Computed values

* Mg2CrRuO6 (R3): r2SCAN+U formation energy per atom -2.23 eV atom⁻¹
* I6K2Ni (P4/mnc, #128): r2SCAN+rVV10 theoretical density 4.65 g/cm3, cohesive energy (E_coh) 2.48 eV atom⁻¹